Calculated properties

compound	symmetry	case	theory	remark	result
Ti8Al2C3N3	P3m1	-	rSCAN	-	average DOS within approximately ±0.4 eV of the Fermi level 0.411 states/eV per atom
HfZrTaSe6	-	two-dimensional structure	PW91	-	average DOS within approximately ±0.4 eV of the Fermi level 0.327 states/eV per atom
ZrMoS4	P-6m2	-	r2SCAN	-	average DOS within approximately ±0.4 eV of the Fermi level 0.148 states/eV per atom
AgAlTe2	Pm	Cd-on-Ag substitution (site 3 of 4), with 25% cadmium	PW91	-	average DOS within approximately ±0.4 eV of the Fermi level 0.461 states/eV per atom
SnGe	R-3m	-	MS2	-	average DOS within approximately ±0.4 eV of the Fermi level 0.056 states/eV per atom
TiOsP	P31m	-	WC	-	average DOS within approximately ±0.4 eV of the Fermi level 0.618 states/eV per atom
Al4Hf2C5	C2/m	Mo-on-Hf substitution, 1 in every 6 substituted	PBEsol	-	average DOS within approximately ±0.4 eV of the Fermi level 0.186 states/eV per atom
4H-Ag	P63/mmc	substitutional Pt dopant (site 2 of 2), 1 in every 36 substituted	LDA	-	average DOS within approximately ±0.4 eV of the Fermi level 0.293 states/eV per atom
TiRu2IrO8	Cmm2	neutral Ru vacancy (site 1 of 2), 24-atom cell	LDA	-	average DOS within approximately ±0.4 eV of the Fermi level 0.602 states/eV per atom
PtCuAl4	I422	Ga substituting for Al, 1 in 16	PBE	-	average DOS within approximately ±0.4 eV of the Fermi level 0.372 states/eV per atom
Ti3WAl8	Amm2	-	LDA	-	average DOS within approximately ±0.4 eV of the Fermi level 0.534 states/eV per atom
NbWO4	P21/c	-	WC	-	average DOS within approximately ±0.4 eV of the Fermi level 0.927 states/eV per atom
IrCo2NiAl4	Pmmm	Cu substituting for Co (site 1 of 2), 12.5% Cu	PBEsol	-	average DOS within approximately ±0.4 eV of the Fermi level 0.431 states/eV per atom; spin polarization around the Fermi energy 4.39 %; cell spin magnetic moment 1.63 μB; highest spin magnetic moment among all atomic sites 0.352 μB
WSnTe4	Imma	-	LAK	-	average DOS within approximately ±0.4 eV of the Fermi level 0.462 states/eV per atom
TaMoS2Se2	R3m	-	PBE+D3(BJ)	doubtful	average DOS within approximately ±0.4 eV of the Fermi level 0.347 states/eV per atom
Co2B	I4/mcm	Cl-on-B substitution, 1 in every 8 substituted	r2SCAN	-	average DOS within approximately ±0.4 eV of the Fermi level 0.770 states/eV per atom; spin polarization around the Fermi energy -56.18 %; cell spin magnetic moment 19.81 μB; highest spin magnetic moment among all atomic sites 1.343 μB
Li3Mo2AlO6	C2/m	-	LDA	-	average DOS within approximately ±0.4 eV of the Fermi level 0.078 states/eV per atom
Sr4Bi3	I-43d	-	PBE	doubtful	average DOS within approximately ±0.4 eV of the Fermi level 0.514 states/eV per atom
hexagonal V5Si3	-	-	r2SCAN	-	average DOS within approximately ±0.4 eV of the Fermi level 0.705 states/eV per atom; spin polarization around the Fermi energy 8.87 %; highest spin magnetic moment among all atomic sites 0.728 μB
cubic ScB12	-	-	PBEsol	doubtful	average DOS within approximately ±0.4 eV of the Fermi level 0.080 states/eV per atom
TaV2	I41/amd	Hf-on-vanadium substitution, -1.5% equibiaxial strain parallel to (001), Hf doping level 6.25%	PBEsol	doubtful: the average over energy may be far from the value at the Fermi level itself, and can even change the other way	average DOS within approximately ±0.4 eV of the Fermi level 1.015 states/eV per atom
InGaAsSb	R3m	Ge-on-Ga substitution, 1 in every 7 substituted	LDA	-	average DOS within approximately ±0.4 eV of the Fermi level 0.167 states/eV per atom
TaNb2P3	P-6m2	Mn substituting for Nb, 1 in 8	PBEsol	-	average DOS within approximately ±0.4 eV of the Fermi level 0.330 states/eV per atom; spin polarization around the Fermi energy 13.53 %; cell spin magnetic moment 1.324 μB; highest spin magnetic moment among all atomic sites 1.697 μB
PdNiSi	P31m	Sn substituting for Si (next to 3 Ni and 6 Pd), 1 in 9	optB88-vdW	-	average DOS within approximately ±0.4 eV of the Fermi level 0.235 states/eV per atom
indite (FeIn2S4)	-	Co-on-In substitution, with 25% cobalt	PBEsol	-	average DOS within approximately ±0.4 eV of the Fermi level 0.518 states/eV per atom; spin polarization around the Fermi energy -52.47 %; highest spin magnetic moment among all atomic sites 3.174 μB
Nb2CN	R-3m	neutral C-on-N antisite, 28 atoms per supercell	r2SCAN	-	average DOS within approximately ±0.4 eV of the Fermi level 0.319 states/eV per atom
HfTiNbVO8	Cm	-	PBEsol	-	average DOS within approximately ±0.4 eV of the Fermi level 0.318 states/eV per atom; spin polarization around the Fermi energy 78.64 %; highest spin magnetic moment among all atomic sites 1.347 μB; ΔE_mix vs. Cm HfTiV2O8 and Cm HfTiNb2O8 -22.86 meV/atom
ZrTe2	P-3m1	Ta substituting for Zr, under +1.5% of biaxial strain in the (0001) plane, 11.1% Ta	PBE+D3(BJ)	-	average DOS within approximately ±0.4 eV of the Fermi level 0.361 states/eV per atom
W2SnS6	P3m1	-	LDA	-	average DOS within approximately ±0.4 eV of the Fermi level 0.111 states/eV per atom
Ni3Al4	C2/m	-	r2SCAN	-	average DOS within approximately ±0.4 eV of the Fermi level 0.254 states/eV per atom
WC-type NbN	-	neutral Nb vacancy defect, 54 atoms per supercell	r2SCAN	-	average DOS within approximately ±0.4 eV of the Fermi level 0.155 states/eV per atom
HfTiN	Cmmm	-	r2SCAN	-	average DOS within approximately ±0.4 eV of the Fermi level 0.443 states/eV per atom